Computed values

Compound, Case, Theory, Remark, "Incorporation energy, with negative values meaning that incorporation is favored [eV]"
bare InP(110), "reaction Zn (adatom) + In (top layer) → Zn (top layer) + In (adatom) (incorporation of an adatom), surface cell area 1.47 nm²", RPBE//r²SCAN+rVV10, not checked against measurements, -0.64
bare InAs(110), "reaction N (adatom) + As (top layer) → N (top layer) + As (adatom) (incorporation of an adatom), surface cell area 1.57 nm²", RPBE//r²SCAN+rVV10, not checked against measurements; includes a rearrangement of the surface, -0.12